Simulation summary

formula & method & result \\
\hline
Al for Ge in plane 1 (site 2, with 3 Ti, 2 Ge and 1 Si as neighbours) at a contact of amorphous Ti0.50(Si,Ge)0.50 on Si0.5Ge0.5, sample 10 & r²SCAN (VASP, relaxed) & E_seg relative to the bulk -0.282 eV; electron barrier height shift 0.0881 eV; volume change on adding the dopant -1.35 Å^3 \\
wide sample 5 of the Si/amorphous Ti0.50Si0.50 junction with Si replaced by Se at site 15 of the film (coordination shell of 7 Ti and 2 Si) & PET-MAD (a learned potential, unrelaxed) & E_seg relative to the bulk -0.454 eV \\
wide sample 10 of the Si/amorphous Ti0.50Si0.50 junction with Si replaced by Sb at site 10 of the film (coordination shell of 4 Ti and 3 Si) & r²SCAN (VASP, relaxed) & E_seg relative to the bulk -1.11 eV; electron barrier height shift -0.029 eV; volume change on adding the dopant 9.00 Å^3 \\
Se for Ge in plane 1 (site 3, with 1 Ti, 2 Ge and 1 Si as neighbours) at a contact of amorphous Ti0.33(Si,Ge)0.67 on Si0.5Ge0.5, sample 2 & HSE06 (VASP, unrelaxed) & E_seg relative to the bulk -1.73 eV; electron barrier height shift -0.756 eV \\